Computed values

MnRuP (P-62m) by DFT (PBE) -> magnetic moment per atom 0.00 μ_B/atom
tetragonal Ac2La4O6Te3 (I4/mmm) by r2SCAN meta-GGA -> E_f -3.29 eV/atom
orthorhombic RuNbAs (Ima2) by r2SCAN meta-GGA -> cell volume per atom 15.3 Å^3/atom
alpha-GeSe (Pnma) by r2SCAN meta-GGA -> high-frequency dielectric constant 12.69
AgHg3Te3I (Cm) by HSE06+D3 -> calculated smallest direct gap 0.52 eV, crystallographic density Dx 7.53 g cm⁻³, formation energy with respect to competing phases 28 meV atom⁻¹
orthorhombic Th2CsTe6 (Immm) by vdW-DF-cx -> E_f -1.10 eV/atom
Mg2ZrS4 (Cmmm), gap: own, wavelength: 589, thickness: 500 by r2SCAN with independent particles and LDA's gap -> electronic contribution to the relative permittivity at the independent-particle level 7.64
tetragonal TaAlO4 (I4_1md) by r2SCAN meta-GGA -> ε∞ (r2SCAN) 4.31
monoclinic ScSiB3O8 (P2_1/c) by r2SCAN meta-GGA -> cell volume per atom 8.9 Å^3/atom
monoclinic ordered Sr0.5Ca0.5IBr (C2/m) by r2SCAN+rVV10 -> cell volume per atom 39.2 Å^3/atom
trigonal ThPbI6 (P-31c) by r2SCAN+rVV10 -> DOS effective mass of electrons mde 2.12 m₀, lightest principal electron mass 0.71 m₀, largest principal value of the conduction-band effective mass tensor 1.18 m₀, splitting between the lowest and next conduction bands at the conduction band minimum 0.21 eV, hole density-of-states effective mass 0.60 m₀, mh* along the lightest direction 0.58 m₀
TlSbS2 (P21/m) by DFT (PBE) -> magnetic moment per atom 0.00 μ_B/atom